First-principles data

pentatitanium trisilicide (Ti₅Si₃) (P6₃/mcm), interstitial Br, under 1 bar each of HBr and H2, if no compound forms by PBEsol on rescaled r2SCAN geometries (remark: not checked against measurements) -> log₁₀ ceq (dissolved Br atoms per host atom, T = 100 °C) -5.4, log₁₀ ceq (dissolved Br atoms per host atom, T = 400 °C) -5.8, log₁₀ ceq (dissolved Br atoms per host atom, T = 800 °C) -5.9